HfTaS₂Se₂ (space group No. 156) by r2SCAN+D3(BJ) => density of states within about 0.4 eV of the Fermi energy 0.337 states/eV per atom
In₄Sb₃Se (space group No. 121), neutral vacancy on the Se sublattice, 32-atom supercell by DFT (r2SCAN) => density of states within about 0.4 eV of the Fermi energy 0.161 states/eV per atom